First-principles data

Compound & Case & Theory & Remark & min. nonbonded d(S···Ge), S in adsorbate, Ge in surface [Å] \\
\hline
BuSH adsorbed on Si0.5Ge0.5(100)-(2×1), with one H on each dimer atom & molecular adsorbate, areal density 0.82 nm⁻² & r²SCAN+rVV10 & one random arrangement of the alloy & 3.75 \\